Calculations on a Ge dangling bond (backed by two Ge and one Si) near the interface of SiO2 on relaxed Si0.25Ge0.75(001) (0.5 Å into the Si0.25Ge0.75 from interface 2, total charge 0, reaction: Ge• + NH3 → Ge-NH2 + H) with LC-ωPBE (remark: one path at one site in one model; the bonds that change differ from those named; the released atom ends up bonded, not free; an end point may not be fully relaxed; the reactants have a lower arrangement; not checked against measurements) yield an IS energy referenced to the separated reactants, neutral dangling bond and gas-phase NH₃ of 0.40 eV.